Computed values

r2SCAN meta-GGA gives monoclinic Zn2Mg2Sr2Si3Ge (space group C2, No. 5) a min. optical phonon freq. at Γ (imag. as negative) of 87.18 cm⁻¹.
HSE06 hybrid DFT gives trigonal Sn6S5Se (space group P-3m1, No. 164) (in the unit cell of Pb6S5Se) a min. optical phonon freq. at Γ (imag. as negative) of -110.5 cm⁻¹.
rigid-ion Morse (force field) gives orthorhombic zinc metastannate (space group Amm2, No. 38) a min. optical phonon freq. at Γ (imag. as negative) of -56.90 cm⁻¹.
SOGGA gives tetragonal CdSiN2 (space group I-42d, No. 122) a min. optical phonon freq. at Γ (imag. as negative) of 124.6 cm⁻¹.